Simulation summary

crystal; space group; case; theory; relaxation volume Ω_rel of an interstitial nickel atom [Å³]; ΔM_tot of the cell on adding one Ni atom [μ_B]
CuGe12Si16P3; P1; Ni interstitial; r²SCAN; 9.4; 0.00
Cr5N6; P63/mcm; interstitial Ni; r²SCAN; 9.0; 0.00
Ni31Si12; P321; interstitial Ni; r²SCAN; 11.2; 0.00
K2Cs2TeO5; P4_2/mnm; Ni interstitial; r²SCAN; 45.6; 2